1. B1 neptunium monosulfide, under biaxial strain of +2.4% in the (001) plane, other dimensions fixed: PBEsol lowest optical phonon at the zone centre (negative if imaginary) 276.1 cm⁻¹
2. CaCu3O4 (space group Cmmm): PBEsol (remark: doubtful) lowest optical phonon at the zone centre (negative if imaginary) 99.39 cm⁻¹
3. Sr2Ti2P2OF2 (space group I4/mmm): SevenNet-l3i5 (machine-learned potential) lowest optical phonon at the zone centre (negative if imaginary) -146.4 cm⁻¹
4. SrYAuSe3 (space group Cmcm): PET-OMAD-S (machine-learned potential) lowest optical phonon at the zone centre (negative if imaginary) 26.72 cm⁻¹
5. K4IrS4 (space group C2/m): HSE06 (remark: not the ground state) lowest optical phonon at the zone centre (negative if imaginary) 63.61 cm⁻¹
6. MgCl2, sheet, -0.5% biaxial strain in its plane: HSE12s lowest optical phonon at the zone centre (negative if imaginary) 158.1 cm⁻¹
7. TiTa2Ge6 (space group C222): PET-OMat-S (machine-learned potential) lowest optical phonon at the zone centre (negative if imaginary) 85.99 cm⁻¹
8. BaSr2Sc4O9 (space group R-3m): MACE-MPA-0 (machine-learned potential) lowest optical phonon at the zone centre (negative if imaginary) -169.9 cm⁻¹
9. SbB2N3 (space group P6_3/m): rVV10 lowest optical phonon at the zone centre (negative if imaginary) -277.7 cm⁻¹
10. ScHf3C2S2 (space group P3m1): MACE-MPA-0 (machine-learned potential) lowest optical phonon at the zone centre (negative if imaginary) 64.11 cm⁻¹
11. NiSiP2 (space group P-4m2): PBEsol lowest optical phonon at the zone centre (negative if imaginary) 136.1 cm⁻¹
12. CuCo3Al2 (space group P4/mmm): PBEsol lowest optical phonon at the zone centre (negative if imaginary) 161.0 cm⁻¹
13. Al5N2As2Sb (space group Cm): PET-MAD-S 1.6 (machine-learned potential) lowest optical phonon at the zone centre (negative if imaginary) 68.08 cm⁻¹
14. Rh2CoAl4 (space group P4/mmm): MACE-MPA-0 (machine-learned potential) lowest optical phonon at the zone centre (negative if imaginary) 122.3 cm⁻¹
15. Cu6S3Se2Te (space group R3m): MACE-MPA-0 (machine-learned potential) lowest optical phonon at the zone centre (negative if imaginary) 24.51 cm⁻¹
16. BaSrSn2Cl12 (space group R-3m): SevenNet-0 (machine-learned potential) lowest optical phonon at the zone centre (negative if imaginary) -26.65 cm⁻¹
17. Co3Cu8 (space group C2/m): SevenNet-l3i5 (machine-learned potential) lowest optical phonon at the zone centre (negative if imaginary) 82.34 cm⁻¹
18. CdMnS2 (space group R3m): PBEsol (remark: not the ground state) lowest optical phonon at the zone centre (negative if imaginary) 48.94 cm⁻¹
19. Ge3Si (space group P2_1/m), -1% (001) biaxial strain: PBEsol lowest optical phonon at the zone centre (negative if imaginary) 46.81 cm⁻¹
20. Ac2HfN2Te2 (space group I4/mmm): SevenNet-0 (machine-learned potential) lowest optical phonon at the zone centre (negative if imaginary) 46.25 cm⁻¹
21. Mg2ZrCu (space group P4/mmm): EAM (force field) lowest optical phonon at the zone centre (negative if imaginary) 103.8 cm⁻¹
22. SrBaO4 (space group C2/m): PBEsol lowest optical phonon at the zone centre (negative if imaginary) 49.18 cm⁻¹, mean electronic relative permittivity 3.549, long-wavelength refractive index (mean over directions) 1.884
23. Ag7Bi3 (space group C2/m): PBEsol lowest optical phonon at the zone centre (negative if imaginary) 34.91 cm⁻¹
24. FePtNi3 (space group Imm2): PET-OMat-S (machine-learned potential) lowest optical phonon at the zone centre (negative if imaginary) 97.23 cm⁻¹